DFT results

Task: estimate the HSE06 result for interstitial Ag (Ag_i) diffusion in zinc-blende Si0.5Ge0.5 [F-43m] (an ordered alloy, path: the lowest for long-range travel, charge +1) (remark: not checked against measurements).
Answer: migration energy ΔEm 0.44 eV, migration volume ΔVm = ∂Em/∂P 3.3 Å^3, biaxial strain sensitivity of the activation energy for migration, (001) plane, tension positive -23 meV/%, minimum strain derivative of the migration barrier over orientations, uniaxial stress along [110] (tensile strain positive) -29 meV/% and max. dE_m/dε over orientations (uniaxial stress ∥ [110], tensile ε > 0) 7 meV/%

Task: estimate the r2SCAN+rVV10//rev-vdW-DF2 result for the reaction Ru(C2H5)Cp(CO)2* → Ru(cyclo[CCHCHCHCH])(C2H5)(CO)2* + H* on Ru(0001) precovered with 10.1 H per nm² (surface cell area 1.59 nm²) (remark: the same calculation in rev-vdW-DF2 missed its lab check on clean surfaces' barriers; the search may have missed a lower arrangement of the layer).
Answer: intrinsic activation energy of the surface step, from the adsorbed reactant 0.38 eV, ETS relative to the gas-phase reactant -2.53 eV and transition-state energy relative to that on the clean surface, both referenced to the gas phase 0.63 eV

Q: What does RPBE//rev-vdW-DF2 give for the reaction CuCl* → Cu* + Cl* on Al-terminated θ-CuAl2(001) precovered with 3.4 CH3CH(CH2)CH3 per nm² (1.46 nm² cell) (remark: this method puts whole depositions too far uphill; the surface itself rearranges)?
A: The reaction energy at infinite separation of the adsorbed species is -0.80 eV.

Q: What does rev-vdW-DF2 give for SiH3F on Mo(321) (remark: some starts fell apart, so it may be short-lived)?
A: The minimum adsorbate–surface Si–Mo distance is 2.47 Å, the minimum adsorbate–surface H–Mo distance is 1.81 Å, the fluorine–silicon bond length in the adsorbate is 1.61 Å and the max. Si-H bond length (adsorbate) is 1.78 Å.

Task: estimate the r2SCAN+rVV10 result for bare Cu(100) following hydrogen adsorption, 7.9 × 10¹⁴ cm⁻² H added (1.01 nm² surface cell) (remark: a rebuilt layer, which a real surface needn't reach; this method missed its lab check on level shifts).
Answer: E_vac − EF 4.72 eV and Φ(modified) − Φ(unmodified) 0.13 eV

Q: What does scalar-relativistic ωB97M-V give for the isolated neutral Mn–La diatomic system (state: lowest found, energy reference: free atoms) (remark: not checked against measurements)?
A: The interaction potential at an internuclear distance of 1.3 Å is 30.86 eV, the interaction potential at an internuclear distance of 1.4 Å is 18.41 eV, the interaction potential at an internuclear distance of 1.5 Å is 10.76 eV, the interaction potential at an internuclear distance of 1.6 Å is 6.097 eV, the interaction potential at an internuclear distance of 1.8 Å is 1.714 eV and the interaction potential at an internuclear distance of 2 Å is 0.306 eV.

Task: estimate the r²SCAN result for the 102 O atoms in amorphous mixed oxide of indium, gallium and zinc in the atomic proportions 3:2:1 (undefected host, quenched structure no. 1) (remark: not checked against measurements; a learned potential made the glass).
Answer: mean O 1s core-level binding-energy shift in the initial-state approximation for the 8 sites coordinated by 3 In and 1 Zn, referenced to the mean of all O sites -0.04 eV, initial-state O 1s core-electron binding energy (CEBE) relative to the mean of all O atoms, averaged across the 3 with bonds to 4 In -0.36 eV, mean O 1s core-level binding-energy shift in the initial-state approximation for the 6 sites coordinated by 1 In and 2 Ga, referenced to the mean of all O sites 0.05 eV, average O 1s binding energy of the 5 atoms bound to 1 In, 2 Ga and 1 Zn relative to that of all O atoms (initial-state approximation) 0.49 eV, average O 1s binding energy of the 10 atoms bound to 1 In, 1 Ga and 1 Zn relative to that of all O atoms (initial-state approximation) -0.22 eV and average O 1s binding energy of the 4 atoms bound to 1 In, 1 Ga and 2 Zn relative to that of all O atoms (initial-state approximation) 0.12 eV

Q: What does transition-state theory on ωB97M-V//r2SCAN+rVV10 with a CCSD(T) cluster correction give for the etch step (*O)2SiF(OH) + H2O(g) → (*O)SiF(OH)2 + *OH (H2O breaking the Si-O back bond) on hydroxylated low-quartz SiO2(0001) with 9.7 geminal Si-OH per nm² (1.44 nm² surface cell) (remark: r2SCAN+rVV10 missed its lab check on barriers; a higher saddle may lie on the way)?
A: The log10 of the rate of passing over the activation barrier in s⁻¹ per available site, gas reactant at 1 Torr, 25 °C is -18.5, the log10 of the rate of passing over the activation barrier in s⁻¹ per available site, gas reactant at 1 Torr, 250 °C is -9.8, the log10 of the rate of passing over the activation barrier in s⁻¹ per available site, gas reactant at 1 Torr, 600 °C is -5.0, the log10(k/s⁻¹) from the adsorbed state at 25 °C is -15.9, the log10(k/s⁻¹) from the adsorbed state at 250 °C is -4.0 and the log10(k/s⁻¹) from the adsorbed state at 600 °C is 2.3.

Q: What does transition-state theory on optB88-vdW//r2SCAN+rVV10 give for the reaction MoO2Cl2 → MoO2Cl* + Cl* at a full inhibitor layer of (dimethylamino)trimethylsilane (bound by SiMe3(NMe2) + H* → SiC3H9* + C2H7N; 2.5 per nm²), less one molecule per cell, on amorphous HfO2 with 6.7 OH per nm² (1.19 nm² cell, gas at 10 Pa) (remark: not checked against measurements; from a constrained structure, not a true saddle; one patch of a glass that a learned potential made; the product can fall back, so it assumes a further step that takes 1 s; with estimated vibrations)?
A: The common logarithm of the net per-site reaction rate in s⁻¹ at 250 °C, competition from other reactions ignored is 1.1, the common logarithm of the net per-site reaction rate in s⁻¹ at 400 °C, competition from other reactions ignored is -2.1 and the common logarithm of the net per-site reaction rate in s⁻¹ at 550 °C, competition from other reactions ignored is -4.2.

Task: estimate the PBEsol on r2SCAN+rVV10 geometries result for Ba-substituted perovskite SrTiO3 (2 Ba on Sr sites per 8 formula units) (solid solution modeled by a single SQS, zero applied stress, Cm space group, a ≤ b ≤ c in pseudocubic notation) (remark: not checked against measurements).
Answer: ⟨Z*aa⟩ of Ti 7.13 e, average Z*bb(Ti) 6.87 e, site-averaged BEC of Ti along c 6.87 e, ⟨Z*aa⟩ of O -3.25 e, average Z*bb(O) -3.16 e and site-averaged BEC of O along c -3.16 e

Q: What does rev-vdW-DF2 give for an ordered monolayer of the phosphonic acid C12H11O3P (R-PO(OH)2 → RPO3H* + H*, R = biphenyl-4-yl, H* on a surface anion) on pristine anatase TiO2(101) (packing density 2.58 molecules/nm², 1 per supercell) (remark: this kind of calculation missed its lab check)?
A: The ML thickness (top atom of uncoated substrate to top atom of film, leaving out H) is 8.6 Å.

Q: What does harmonic transition-state theory on optB88-vdW//rev-vdW-DF2 give for the H2O + F → HF + OH reaction with all species adsorbed on Ir(111) (remark: the same calculation in rev-vdW-DF2 missed its lab check on barriers; the saddle is only one stage's, and another may be higher; DFT didn't follow the whole path)?
A: The log10 of the forward rate constant in site⁻¹ s⁻¹ at 200 °C and unit coverages is 10.3, the log10 of the forward rate constant in site⁻¹ s⁻¹ at 300 °C and unit coverages is 10.9, the log10 of the forward rate constant in site⁻¹ s⁻¹ at 400 °C and unit coverages is 11.2 and the lg(k_rev/s⁻¹) at 300 °C, site-normalised, unit coverages is 12.8.